Computed values

Compound & Symmetry & System & Method & Result & experimental value \\
\hline
TiSe & P6$_{3}$/mmc & - & PBEsol & average DOS within approximately ±0.2 eV of the Fermi level 0.578 states/eV per atom; average v$_{F}$ 2.679 10⁵ m/s & - \\
Mg$_{2}$SiO$_{4}$ & P$\bar{3}$m1 & biaxially strained by +2% in the (0001) plane & r2SCAN & calculated minimum direct energy gap 5.417 eV & unstrained Mg2SiO4 (forsterite, Pnma): band gap = 8.4 eV (single crystal) \\